Simulation summary

ordered K1.5Rb0.5InSb (space group Pm) was studied in r²SCAN, where its polycrystalline shear modulus in the Voigt-Reuss-Hill approximation equals 9.15 GPa, its VRH-averaged elastic modulus E equals 22.89 GPa, its Hill-averaged Poisson ratio equals 0.251, its polycrystalline longitudinal sound velocity equals 2.715 km/s and its transverse elastic wave velocity in the polycrystal equals 1.566 km/s.

ordered NaGa0.5Al0.5O2 (space group I-4) was studied in LDA, where its polycrystalline shear modulus in the Voigt-Reuss-Hill approximation equals 34.60 GPa, its VRH-averaged elastic modulus E equals 90.98 GPa, its C11 equals 170.0 GPa, its C12 equals 56.56 GPa and its C13 equals 74.87 GPa.

Within PET-MAD-S 1.6+D3(BJ) (machine-learned potential), Ga7As3Sb4 (space group R3m) is found to have a polycrystalline shear modulus in the Voigt-Reuss-Hill approximation of 35.09 GPa, a VRH-averaged elastic modulus E of 87.49 GPa, a C11 of 109.0 GPa, a C12 of 34.76 GPa, a C13 of 27.14 GPa and a C33 of 122.0 GPa.

Within PBEsol, V6PtCd (space group Pm-3) is found to have a polycrystalline shear modulus in the Voigt-Reuss-Hill approximation of 88.24 GPa, a VRH-averaged elastic modulus E of 231.1 GPa, a C11 of 366.5 GPa, a C12 of 119.8 GPa, a C44 of 70.33 GPa and a Hill-averaged Poisson ratio of 0.309.